First-principles data

We ran DFT-HSE06 on BaCa2Au2 (space group I4/mmm, No. 139) and found that its electronic DOS in a window of about ±0.4 eV centered on the Fermi energy is 0.569 states/eV per atom.

We ran vdW-DF3-opt1 on the (100) Pb4CdS5 surface (space group Immm, No. 71) (slab thickness = 8.2 Å) and found that its electron affinity χ is 3.63 eV.

We ran DFT-r2SCAN on the (100) VNi5 surface (space group Cmmm, No. 65) (slab thickness = 3.5 Å) and found that its work function is 4.89 eV.

We ran r2SCAN+SOC on Nb5Cu (space group P2/m) and found that its calculated E_gap is 0.00 eV.

When Sr_K in Rb4K2Fe2O5 (space group Cm, No. 8) (1 in every 4 substituted) is calculated with DFT-PBEsol, the substitution energy is -0.56 eV.

We ran DFT-PBEsol on Ge_Sn in Sr3In2Sn2 (space group Immm, No. 71) (1 in every 10 substituted) (remark: doubtful: it relaxed to a cell whose proportions differ from the given one's by over 8%) and found that its electronic DOS in a window of about ±0.4 eV centered on the Fermi energy is 0.371 states/eV per atom.

When K_La (next to 3 As, 2 Bi and 1 Te) in La6BiAs3Te2 (space group P-1, No. 2) (1 in every 18 substituted) is calculated with DFT-r2SCAN, the substitution energy is 2.09 eV.

We ran DFT-PBEsol on the (010) Ge5S2SeTe2 surface (space group Cm, No. 8) (slab thickness = 7.9 Å) and found that its E_vac − E_VBM is 4.81 eV.

When As substituting for S (next to 1 Mg and 3 Zn) in MgZn2S2Se (space group Cm) (1 in 12) is calculated with HISS, the calculated largest energy gap near the Fermi level is 1.939 eV, the calculated electronic gap between occupied and empty levels is 1.408 eV, the net spin magnetization integrated over the cell is 1 μ_B and the maximum spin magnetic moment on a single atom is 0.363 μ_B.

We ran DFT-PBEsol on a (100) slab of BaCoNiP2 (≈8 Å thick, Ba → Ca substitution at the outermost Ba sites) and found that its electronic DOS in a window of about ±0.2 eV centered on the Fermi energy is 0.618 states/eV per atom.

We ran r2SCAN+SOC on Se substituting for Te in Sc3As2Te (space group P63/mmc) (1 in 8) (remark: doubtful: it includes the strain energy of another functional's geometry) and found that its substitution energy is -0.78 eV.

When the (0001) surface of Ba3MnN3 (space group P63/m) (10.9 Å film) is calculated with r2SCAN+rVV10 (remark: doubtful: it includes the strain energy of another functional's geometry), the γ_surf is 0.61 J m⁻².

When Ca6SiGeN6 (space group R3, No. 146) is calculated with PET-OMAD-S (machine-learned potential), the GH is 69.64 GPa, the VRH-averaged elastic modulus E is 167.9 GPa, the maximum phonon frequency at Γ (simulation cell) is 729.5 cm^-1, the ΔH_mix relative to Ca3GeN3 (R-3) and Ca3SiN3 (R-3) is -4.989 meV atom⁻¹, the VRH Poisson's ratio is 0.205 and the longitudinal sound speed in the polycrystalline material is 7.585 km s⁻¹.

We ran MACE-MPA-0+D3(BJ) (machine-learned potential) on Mo3WS8 (space group Imm2, No. 44) and found that its mean atomic volume is 17.9 Å³/atom.

When the (10-10) Zr6CO2 surface (space group P-31m, No. 162) (slab thickness = 4.9 Å) is calculated with SevenNet-0 (machine-learned potential), the γ_surf is 1.03 J m⁻².

When MoPt2 (space group Cmmm, No. 65) is calculated with DFT-r2SCAN, the electronic DOS in a window of about ±0.4 eV centered on the Fermi energy is 0.789 states/eV per atom.

When the (110) InCu3O2 surface (space group Cmce, No. 64) (slab thickness = 11.4 Å) is calculated with DFT-HSE06, the E_vac − E_VBM is 4.69 eV.

When NaLiBeGeSe4 (space group I-4, No. 82) is calculated with AM05, the effective mass of electrons is 0.71 m0.

We ran DD-r2SCANH on Ca_Ti in karrooite (MgTi2O5) (1 in every 12 substituted) (remark: doubtful) and found that its calculated largest energy gap near the Fermi level is 2.761 eV. Measurements on undoped MgTi2O5 (pseudobrookite, Cmcm) find a band gap of 3.4 eV.

When ZrV2N4 (space group Cmcm, No. 63) is calculated with r2SCAN+D3(BJ), the electronic DOS in a window of about ±0.4 eV centered on the Fermi energy is 0.524 states/eV per atom.

We ran HISS+SOC on the (010) surface of LaRuSi2 (space group P21/m) (10.2 Å film) (remark: doubtful: it includes the strain energy of another functional's geometry) and found that its γ_surf is 1.59 J m⁻².

When the (010) Co2Pt2Cu surface (space group Imm2, No. 44) (slab thickness = 7.2 Å) is calculated with BLYP (remark: doubtful: it includes the strain energy of another functional's geometry), the γ_surf is 1.45 J m⁻².

We ran PET-MAD-S 1.6+D3(BJ) (machine-learned potential) on Mg4Te3S (space group Amm2) (remark: doubtful: the cell and its end members may not have kept one structure) and found that its ΔH_mix relative to MgTe (P42/mnm) and MgS (P42/mnm) is 35.91 meV atom⁻¹.

We ran MS-B86bl on the (100) surface of TaNb2Si2 (space group P4/mbm) (6.7 Å film) (remark: doubtful: it includes the strain energy of another functional's geometry) and found that its γ_surf is 2.62 J m⁻².